| formula | symmetry | functional | stiffness matrix element C33 [GPa] | stiffness matrix element C44 [GPa] | Poisson's ratio (Hill) | longitudinal wave velocity of the polycrystalline aggregate [km/s] | polycrystalline transverse sound velocity [km/s] | θ_D^el [K] |
|---|---|---|---|---|---|---|---|---|
| ZrMo5 | P4/mmm | DFT (PBEsol) | 372.9 | 82.20 | 0.312 | 6.096 | 3.186 | 419.6 |